Compound, System, Functional, Remark, Result
reorganized amorphous Si₃N₄ surface with NH₂ and NH terminations after HCl adsorption to a coverage of 6.9 nm⁻², 1.16 nm² supercell, r2SCAN+rVV10, "a rebuilt layer, which a real surface needn't reach; one patch of a glass that a learned potential made", number of broken back bonds in the cell 6
hydroxylated h-La₂O₃(0001) with 10.0 OH nm⁻², "reaction O-H* + HfCl4 → O-HfCl3* + HCl, surface cell area 1.20 nm²", optB88-vdW//r2SCAN+rVV10, "r2SCAN+rVV10 missed its lab check on barriers; a higher saddle may lie on the way; other bonds change too; the saddle may be that of another motion; the slab has a lower form; the surface has many forms, and lower ones may exist", transition-state energy (relative to the separated reactants) -2.31 eV